zero-bias junction of FE Hf0.5Zr0.5O2(001) (Pca2_1) with Ta-terminated TaN(111) on both sides, 8 cation planes thick, ordered alloy, rock-salt TaN strained to fit the film, abrupt single-domain model, polarization counted from cubic fluorite, with 1 O removed for each outermost cation at its top interface, polarized toward the top interface by LDA on r2SCAN+rVV10 geometries (remark: not checked against measurements; an electrode reconstructed; an electrode reconstructed in the reference capacitor) => change in electron barrier height at the top interface relative to the stoichiometric interface -1.15 eV
ferroelectric Pca2_1 Hf0.5Zr0.5O2(001) film sandwiched between W(110) electrodes under short-circuit conditions, 8 cation layers thick, ordered alloy, bcc W strained to match the film, abrupt interfaces, single domain, polarization relative to cubic fluorite, 1/6 extra O per outermost cation at the top interface, P pointing away from that interface by RPBE on r2SCAN+rVV10 geometries (remark: not checked against measurements) => change in electron barrier height at the top interface relative to the stoichiometric interface 0.00 eV
a shorted capacitor of wurtzite AlN (0001) between Pt(111) electrodes, 8 cation planes thick, fcc Pt strained to fit the film, abrupt single-domain model, with 1 N removed and 1 O added for each outermost cation at its top interface, polarized away from the top interface by LDA on r2SCAN+rVV10 geometries (remark: not checked against measurements; an electrode reconstructed; an electrode reconstructed in the reference capacitor) => change in electron barrier height at the top interface relative to the stoichiometric interface -0.64 eV
a shorted capacitor of polar (Pca21) Hf0.5Zr0.5O2 (001) between RuAl(110) electrodes, 8 cation planes thick, ordered alloy, CsCl-type RuAl strained to fit the film, abrupt single-domain model, polarization counted from cubic fluorite, with 1/2 O removed for each outermost cation at its top interface, polarized away from the top interface by LDA on r2SCAN+rVV10 geometries (remark: not checked against measurements) => change in electron barrier height at the top interface relative to the stoichiometric interface -0.21 eV
a shorted capacitor of polar (Pca21) Hf0.5Zr0.5O2 (001) between O-ended IrO2(100) electrodes, 8 cation planes thick, ordered alloy, rutile IrO2 strained to fit the film, abrupt single-domain model, polarization counted from cubic fluorite, with 1/2 N added for each outermost cation at its top interface, polarized toward the top interface by PBEsol on r2SCAN+rVV10 geometries (remark: not checked against measurements; the reference film became distorted at an interface) => change in electron barrier height at the top interface relative to the stoichiometric interface 0.88 eV
a shorted capacitor of polar (Pca21) Hf0.5Zr0.5O2 (001) between Ti-ended TiN(111) electrodes, 8 cation planes thick, ordered alloy, rock-salt TiN strained to fit the film, abrupt single-domain model, polarization counted from cubic fluorite, with Zr in place of all the outermost cations at its top interface, polarized toward the top interface by TASK on r2SCAN+rVV10 geometries (remark: not checked against measurements; electrons in the film probably pin an interface's barrier; the reference film became distorted at an interface) => change in electron barrier height at the top interface relative to the stoichiometric interface -0.13 eV
a shorted capacitor of polar (Pca21) ZrO2 (001) between W(110) electrodes, 8 cation planes thick, bcc W strained to fit the film, abrupt single-domain model, polarization counted from cubic fluorite, with 1/2 F added for each outermost cation at its top interface, polarized toward the top interface by r2SCAN+rVV10 (remark: not checked against measurements) => change in electron barrier height at the top interface relative to the stoichiometric interface -0.19 eV